Calculations on ordered Sc0.5In0.5N (P-4m2) with AM05 yield a cell volume per atom of 15.0 A^3/atom.
Calculations on Ti2ZnAl (P4/mmm) with r2SCAN+SOC yield a DOS near E_F (about ±0.2 eV) of 0.882 states/eV per atom and an average v_F of 3.021 10⁵ m/s.
With GGA-PBEsol, we obtain for CaZrSn2O7 (C2) (on the lattice of CaZrTi2O7) a lowest optical-branch frequency at the BZ center (negative for an imaginary mode) of -67.44 cm-1, a relative permittivity ε_r (electronic contribution, averaged over directions) of 3.943 and a static refractive index n(0) averaged over directions of 1.986.
With LDA, we obtain for AlCu (Cmmm) a DOS near E_F (about ±0.4 eV) of 0.290 states/eV per atom.
As measured, HfSe2 (P-3m1) has a band gap of 1.1 eV. Calculations on CdI2-type HfSe2 with HSE06+D3(BJ) yield a calculated VBM–CBM gap of 1.16 eV.
With MACE-MPA-0 (machine-learned potential), we obtain for RbCu3SSe (P3m1) a ΔH_f of -0.49 eV/atom.
With MACE-MPA-0 (machine-learned potential), we obtain for SrCoO2 (P3_121) a B_0 of 86 GPa.
With OFR2, we obtain for SbOBr (P4/nmm) (remark: doubtful: it includes the strain energy of another functional's geometry) a ΔH_f of -1.13 eV/atom.